Calculated properties

HSE gives ZrV2N (P4/nmm, no. 129) a calculated E_gap of 0.00 eV.
HSE gives Gd2Si2O7 (C2/m, no. 12) (5 GPa) a min. optical phonon freq. at Γ (imag. as negative) of 73.99 cm-1.
r2SCAN+SOC predicts that Ta3TiC4 (Pmmm) has an average DOS within approximately ±0.2 eV of the Fermi level of 0.324 states/eV per atom.
r²SCAN gives Na2InYI6 (R3, no. 146) (using the Na2InBiI6 cell parameters) (remark: without LO-TO splitting) a top zone-centre optical mode of 160 cm-1.
GAM predicts that Ba3RaPd2O6 (C2) has a volume of 19.0 Å³/atom.
BEEF-vdW predicts that CaAlLaAg (P4mm) has a volume of 27.2 Å³/atom.
r2SCAN+rVV10 gives Au5Ni (P4/mmm) an average DOS within approximately ±0.2 eV of the Fermi level of 0.420 states/eV per atom.
r2SCAN+D3(BJ)-ATM gives foordite SnNb2O6 a ⟨ε_∞⟩ of 6.224 and a mean long-wavelength refractive index of 2.495.
PET-OMat-S+D3(BJ) (machine-learned potential) gives HfSnSSe3 (Cm, no. 8) a min. optical phonon freq. at Γ (imag. as negative) of 21.41 cm-1.
GGA-PBEsol gives Mn6InGaC2 (Fm-3m, no. 225) (+1% axial strain in the [001] direction) a volume of 11.1 Å³/atom.
GGA-PBEsol predicts that BaMgAlSn2 (I-4m2, no. 119) has an elastic constant C33 of 57.02 GPa, an elastic constant C44 of 13.69 GPa, a Hill-averaged Poisson ratio of 0.338, a speed of sound (longitudinal, polycrystalline) of 3.532 km/s, a polycrystalline transverse sound velocity of 1.747 km/s and an elastic Debye temperature θ_D of 193.4 K.
GFN1-xTB (tight binding) predicts that InAl2P2As (P3m1, no. 156) (remark: without LO-TO splitting) has a top zone-centre optical mode of 419 cm-1.
GAM predicts that ZrV3B4 (Pmm2) (remark: doubtful: it includes the strain energy of another functional's geometry) has a ΔE_f of -0.84 eV per atom.
PET-OMat-S (machine-learned potential) gives MgSb2C2 (P-3m1, no. 164) an elastic constant C44 of 0.57 GPa and a Hill-averaged Poisson ratio of 0.233.
r²SCAN predicts that Sr4CdO5 (I4/mmm) has a ΔE_f of -2.62 eV per atom.
PET-MAD-S 1.6 (machine-learned potential) gives Ba2LiCu (P4/mmm, no. 123) (remark: without LO-TO splitting) a top zone-centre optical mode of 220 cm-1.
RPA@r2SCAN predicts that KGaH4 (F-43m, no. 216) has a ΔE_f of -0.19 eV per atom.
GGA-PBEsol predicts that TiNiGa (P-62m, no. 189) (biaxially strained by +1% in the (10-10) plane, cell otherwise fixed) has a min. optical phonon freq. at Γ (imag. as negative) of 126.9 cm-1.
HSE gives Mg3MnO4 (Pm-3m, no. 221) a calculated E_gap of 3.59 eV.
HISS gives TaPt2Al (P4/mmm, no. 123) an elastic constant C44 of 144.7 GPa.
r²SCAN gives Ti2MoSi6 (C222, no. 21) a bulk modulus K of 172 GPa.
r²SCAN gives SrHg2Ge2 (I4/mmm, no. 139) a ΔE_f of -0.21 eV per atom.
GGA-PBEsol gives HfSi5C6 (R3, no. 146) (biaxially strained by +3% in the (0001) plane, cell otherwise fixed) an ε_s of 15.2.
BLYP predicts that Sr3BeN2O (P4/mmm, no. 123) has a m_h* (harmonic average over directions) of 0.757 m_0.